When Co7 Hg1 O48 Sr16 Te8 [P-1] is calculated with r2SCAN+U, the crystallographic density Dx is 6.15 g/cm³ and the energy above the convex hull of competing phases is 9 meV per atom.
When LiAl2Te3I [Cm] is calculated with r2SCAN+rVV10, the crystallographic density Dx is 4.19 g/cm³, the energy above the convex hull of competing phases is 20 meV per atom and the E_coh per atom is 3.33 eV atom⁻¹.
We ran r²SCAN on YN [F-43m] and found that its crystallographic density Dx is 4.68 g/cm³, its energy above the convex hull of competing phases is 293 meV per atom and its E_coh per atom is 6.12 eV atom⁻¹. Experimentally, YN (Fm-3m) has a cohesive energy of 1197 kJ/mol (heats of formation). Experimentally, YN (cubic, Fm-3m) has a density of 5.87 g/cm³.
When Br1 O4 Sc3 [Pmmn] is calculated with r²SCAN, the crystallographic density Dx is 3.75 g/cm³, the energy above the convex hull of competing phases is 144 meV per atom and the E_coh per atom is 6.51 eV atom⁻¹.